| Compound | Case | Theory | Remark | Migration energy barrier to a distance of 10 Å, referenced to the lowest site [eV] |
|---|---|---|---|---|
| interstitial Li in porous organosilicate glass (SiCOH) (methyl:Si ratio 2:3) | charge state 0, averaged over cells | DFT-r2SCAN | not checked against measurements; the glass is a bond-switching model | 0.44 |